First-principles data

When F on O's site in Mg4Nb2O9 (P-3c1) (site 6f at 0.29 0 0.25, in the growth that favours it most) is calculated with r2SCAN with HSE06 band edges, the formation energy at the VBM for charge state +1 is -3.25 eV, the formation energy at the VBM for charge state 0 is 1.02 eV and the formation energy at the VBM for charge state -1 is 6.02 eV.

When interstitial hydrogen (H_{i}) in monoclinic In2 S1 Se2 (C2/m) (growth conditions giving the lowest defect formation energy) is calculated with r2SCAN+rVV10 with HSE06 band edges (remark: The perfect crystal gains by a distortion that a defect or a carrier set off in another calculation, so it is probably unstable at 0 K, and these numbers are for the undistorted form), the formation energy at the VBM for charge state +1 is -0.25 eV and the formation energy at the VBM for charge state -1 is 3.13 eV.

When a substitutional europium impurity at the mercury site (EuHg) in tetragonal ordered Mg0.5Hg0.5SnP2 (I-4) (growth conditions giving the lowest defect formation energy) is calculated with r2SCAN+rVV10 with HSE06 band edges, the formation energy at the VBM for charge state +1 is 0.82 eV and the formation energy at the VBM for charge state 0 is 1.24 eV.

When a barium-site vacancy (VBa) in monoclinic Ba1 O8 P2 Zn2 (P21/c) (growth conditions giving the lowest defect formation energy) is calculated with r2SCAN with HSE06 band edges (remark: further charges may be stable), the formation energy at the VBM for charge state +2 is 4.26 eV, the formation energy at the VBM for charge state -1 is 4.70 eV and the formation energy at the VBM for charge state -2 is 6.99 eV.